Experiment gives CuGaSe2 (I-42d) a formation enthalpy of -316.6 kJ/mol, or -0.8203 eV/atom. According to r2SCAN+rVV10, CuGaSe2 (space group P-4m2) has a formation energy of -0.55 eV/atom.